Within DD-r²SCAN, the fluorine-yttrium pair (FO–YHf) in zircon-type HfSiO4 (in its lowest form at each charge) (remark: not checked against measurements) is found to have a (0/+) donor level above the valence band of 0.73 eV, a pressure coefficient of the (+1/0) transition level relative to the valence band maximum of -9 meV/GPa and a linear pressure coefficient of E_CBM − ε(+1/0) of 33 meV/GPa.
Within HISS, a chlorine substitutional on phosphorus (ClP) in GaP (net spin 0 μB at charge +2 and 1 μB at charge +1) (remark: one charge is never the lowest (negative U); this method missed its lab check) is found to have a (+/2+) double donor level above the valence band of 1.92 eV and a (+/2+) double donor level below the conduction band of 0.62 eV.
A nitrogen substitutional on oxygen (NO) in ferroelectric orthorhombic HfO2 (on the O site with 3 Hf neighbours at a mean 2.10 Å, net spin 1 μB at charge +2 and 0 μB at charge +1, in a metastable form at charge +2) was studied in r2SCAN (remark: this method missed its lab check), where its (+/2+) double donor level above the valence band equals 0.77 eV and its (+/2+) double donor level below the conduction band equals 4.17 eV.
Within G0W0@r²SCAN + r²SCAN relaxation energies, a lead substitutional on magnesium (PbMg) in tetragonal MgF2 (remark: spin-orbit coupling matters here, and is left out; an unsure finite-size correction; the host's gap may be too narrow; not converged with the cell's size; not checked against measurements) is found to have a (+/2+) double donor level above the valence band of 3.62 eV.
Within DD-RSH-CAM, Be on Hf's site in HfZrO4 (P21) (an ordered alloy) is found to have a (2−/0) transition level above the valence band of 2.25 eV and a (2−/0) transition level below the conduction band of 4.47 eV.
Interstitial C in GaAl3P4 (P-43m) (an ordered alloy) was studied in r²SCAN with HSE06 band edges (remark: a lower state may be missing; a charge may not be stable), where its (+/2+) double donor level above the valence band equals 0.21 eV, its (+/2+) double donor level below the conduction band equals 2.09 eV, its (−/0) acceptor level above the valence band equals 1.86 eV, its (−/0) acceptor level below the conduction band equals 0.45 eV, its (2−/−) double acceptor level above the valence band equals 2.07 eV and its (2−/−) double acceptor level below the conduction band equals 0.24 eV.
Within HSE06, the germanium-nitrogen pair (GeSi–NSi) in Si (net spin 0 μB at charge +1 and 1 μB at charge 0) is found to have a (0/+) donor level above the valence band of 0.33 eV and a (0/+) donor level below the conduction band of 0.81 eV.
Interstitial Co in As2Se3 (C2/m) was studied in r²SCAN+rVV10 with HSE06 band edges (remark: a lower state may be missing; less sure for a partly filled d or f shell; a charge may not be stable; this method missed its lab check), where its (−/0) acceptor level above the valence band equals 1.04 eV and its (−/0) acceptor level below the conduction band equals 0.02 eV.
The hafnium-vacancy pair (HfAl–VLa) in rhombohedral LaAlO3 (in its lowest form at each charge) was studied in HSE06 (remark: not checked against measurements), where its (2−/−) double acceptor level above the valence band equals 0.71 eV.
Within HSE06, F on Se's site in free-standing monolayer SnSe (puckered) (remark: the defect holds the carrier little better than the perfect sheet does; an unsure charge correction; such values missed their lab check) is found to have a (2−/−) double acceptor level above the valence band of 1.71 eV, a (2−/−) double acceptor level below the conduction band of -0.11 eV and a (-1/-2) charge transition level relative to the vacuum level of -3.06 eV.
Pd on Al's site in GaAl7N8 (Cm) (an ordered alloy, on the 2a site with 4 N neighbours at a mean 1.90 Å) was studied in HSE06 (remark: less sure for a partly filled d or f shell; the host's gap may be too narrow), where its (0/+) donor level above the valence band equals 1.01 eV, its (0/+) donor level below the conduction band equals 4.22 eV, its (−/0) acceptor level above the valence band equals 2.40 eV, its (−/0) acceptor level below the conduction band equals 2.83 eV, its (2−/−) double acceptor level above the valence band equals 3.45 eV and its (2−/−) double acceptor level below the conduction band equals 1.78 eV.
Within HSE06, Ge on La's site next to N on O's site in hexagonal La2O3 (P-3m1) (in its lowest form at each charge) (remark: not checked against measurements) is found to have a (0/2+) transition level above the valence band of 2.05 eV, a pressure coefficient of the (+2/0) transition level relative to the valence band maximum of -3 meV/GPa and a linear pressure coefficient of E_CBM − ε(+2/0) of 8 meV/GPa.